First-principles data

compound  symmetry  system  functional  remark  result
bare Co(0001)  -  Cl atom (in Cl4Mo; bonded to Mo, and to Co of the surface; one of 2 alike) of reacted MoCl5 (split into Cl4Mo (on Co) and Cl (on Co)), coverage 1.19 per nm²  PBEsol ΔSCF on r2SCAN+rVV10 geometries  not checked against measurements; other products may be lower  ΔBE(Cl 2p3/2) vs. Cl bonded to H in HCl(g) (adsorbate-free surface work function Φ added) -3.85 eV
(2×2)-O/Ru(0001) with 1/4 ML of O at hcp sites  -  inhibitor layer of (dimethylamino)trimethylsilane (bound by SiMe3(NMe2) → SiC3H9* + C2H6N*), surface cell area 1.76 nm²  RPBE//r2SCAN+rVV10  r2SCAN+rVV10 missed its lab check on layers' densities and losses  mean reaction energy of the molecules added between 0 and 0.6 per nm² -0.10 eV; mean reaction energy of the molecules added between 0.6 and 1.1 per nm² 0.14 eV; mean reaction energy of the molecules added between 1.1 and 1.7 per nm² 1.75 eV
5-atom Ru cluster on hydroxylated α-Al2O3(0001), with 15.3 bridging OH per nm²  -  lowest total energy among the structures sampled, no cluster-surface reaction  GGA-PBEsol  the same calculation in r2SCAN+rVV10 missed its lab check  per-atom energy with the bulk metal as zero 3.36 eV; per-atom atomization energy of the supported cluster, to free atoms and the bare surface 4.41 eV; fragmentation energy into adsorbed clusters of 3 and 2 atoms 5.67 eV
beta-Ga2O3  C2/m  S migration by the interstitial mechanism, path: the lowest for long-range travel along one line, charge +2  r2SCAN meta-GGA  a rival form or path lies close; not checked against measurements  lowest principal value of the migration dipole tensor, P_saddle − ⟨P_ground⟩ with the ground state averaged over its orientations (positive when it dilates the lattice) -14.3 eV; intermediate principal value of the saddle-point elastic dipole tensor relative to the orientation-averaged ground state (positive = expansive) -1.3 eV; largest eigenvalue of ΔPij = Pij(saddle) − ⟨Pij(ground state)⟩ averaged over orientations (positive for lattice expansion) 3.8 eV
Si dangling bond (Ge, O, Si back bonds) near the interface in HfO2/SiO2/Si0.75Ge0.25(001) strained to match Si  -  0.6 Å into the Si0.75Ge0.25 from interface 1, the upper (001) face of Si0.75Ge0.25 against SiO2, total charge 0, reaction: Si• + H2 → Si-H + H  r2SCAN meta-GGA  one path at one site in one model; the released atom ends up bonded, not free; the same calculation in HSE06 missed its lab check  initial-state energy relative to the isolated neutral dangling bond and gas-phase H2 0.09 eV; energy of the transition state with respect to the neutral dangling bond plus free H2 0.89 eV; total-energy change from separated reactants to separated products 1.13 eV
α-PbO2-type TiO2 with 1 Hf for Ti in 16 formula units  -  stress-free, space group C2  HSE06 on r2SCAN+rVV10 geometries  not checked against measurements; the α-PbO2-type cell's phonons weren't tested  calculated band-gap energy 4.3 eV
amorphous In-Ga-Zn-O (In:Ga:Zn = 1:3:2)  -  O atom (bonded to 1 In, 1 Ga and 1 Zn; 2.87 Å from the defect) at an O vacancy (charge +2; the missing O was bonded to 1 In, 1 Ga and 2 Zn; nearest metals In at 2.4 Å, Zn at 2.5 Å, Zn at 2.8 Å, Ga at 3.0 Å and Ga at 3.3 Å)  r2SCAN meta-GGA  such values missed their lab check; a learned potential made the glass  ¹⁷O C_Q 4.86 MHz; quadrupolar asymmetry 0.34
gaseous GeCpCl3  -  name: trichloro(cyclopentadienyl)germane  binary-encounter-Bethe (BEB) theory on Hartree-Fock orbitals with an ωB97M-V threshold  not checked against measurements  total electron-impact ionization cross section at 70 eV 21.9 Å²; total electron-impact ionization cross section at 100 eV 21.2 Å²; total electron-impact ionization cross section at 200 eV 16.6 Å²; total electron-impact ionization cross section at 500 eV 9.59 Å²; total electron-impact ionization cross section at 1000 eV 5.78 Å²
aqueous half-reaction [Sn(C2O4)(OH)2(H2O)2] + 2 e⁻ ⇌ [Sn(C2O4)(OH)2]²⁻ + 2 H2O  -  ligand, in any protonation state: oxalate  ωB97M-V/C-PCM//B3LYP-D4 with no outer waters and a literature proton hydration energy  the same calculation in ωB97M-V/SMD missed its lab check  standard reduction potential E° versus the standard hydrogen electrode -0.08 V
bare Cu(111)  -  reaction MeSH → SMe* + H* (by S-H scission; MeSH = methanethiol), 0.88 nm² cell  r2SCAN+rVV10  not checked against measurements  reaction energy with the products still adsorbed, referenced to the separated reactants -1.59 eV
short-circuited Pt/PbTiO3/Pt heterostructure (tetragonal P4mm film, all layers (001)-oriented)  -  25 cation planes thick, ending in PbO, fcc Pt strained to fit the film, abrupt single-domain model, planes counted from the interface that the polarization points away from  r2SCAN+rVV10  not checked against measurements  layer-projected DOS at the Fermi energy, cation layer 19 2.4e-06 per eV per cation; layer-projected DOS at the Fermi energy, cation layer 20 2.3e-05 per eV per cation; layer-projected DOS at the Fermi energy, cation layer 21 4.1e-05 per eV per cation; layer-projected DOS at the Fermi energy, cation layer 22 0.00051 per eV per cation; layer-projected DOS at the Fermi energy, cation layer 23 0.0015 per eV per cation; layer-projected DOS at the Fermi energy, cation layer 24 0.010 per eV per cation
the gas-phase reaction CoCp(CO) + B(OH)(OSiH3)2 → CoH(OB(OSiH3)2)Cp(CO)  -  second reactant: a molecular model of boron's hydroxyl; surface modeled: silica  transition-state theory with Eckart tunneling on PBE0-D3(BJ)//ωB97X-D3(BJ)  not checked against measurements; needs a change of spin, so may be far slower  log10 k_HPL (singlet pathway, T = 100 °C, k in cm³/molecule/s) -30.4; log10 k_HPL (singlet pathway, T = 200 °C, k in cm³/molecule/s) -27.6; log10 k_HPL (singlet pathway, T = 300 °C, k in cm³/molecule/s) -25.6; log10 k_HPL (singlet pathway, T = 400 °C, k in cm³/molecule/s) -24.3
reduced-density amorphous InGaZnO4 (ρ = 5.53 g cm⁻³)  -  Zn atom (bonded to 4 O at 1.96 to 2.03 Å), non-defective cell, melt-quench realization 5  LAK on r2SCAN geometries  such values missed their lab check; a learned potential made the glass  C_Q (e²qQ/h) of ⁶⁷Zn 15.0 MHz
atomic Cl adsorbed on Mo(110) precovered with 7.1 N per nm²  -  1.12 nm² cell  rev-vdW-DF2  this method missed its lab check on clean surfaces; the layer rearranges into a higher form than its reference, and a lower one may exist  adsorbate binding energy (negative = attractive) -3.80 eV; E_ads − E_ads(clean surface), positive if weaker 0.62 eV
amorphous Si42C10O64 cell representing H-free SiOC with 9 at.% C  -  reaction Si-O + HF → Si-F + H-O of one molecule with one Si-O bond, representative scissile bond of 1.61 Å, attacked Si center 4-fold coordinated by O, departing O 2-fold by Si with a bond angle of 122°  PBE0-D3(BJ) on r2SCAN+rVV10 geometries  the glass is a bond-switching model  calculated supercell bandgap at the Γ point prior to insertion of the molecule 6.71 eV; calculated Γ-point band gap of the supercell in the pre-reaction complex 6.71 eV
C2 adsorbed on the Al-terminated θ-CuAl2(001) surface  -  -  RPBE//rev-vdW-DF2  the same calculation in rev-vdW-DF2 missed its lab check  E_f (vs. CH4(g), H2(g)) 4.19 eV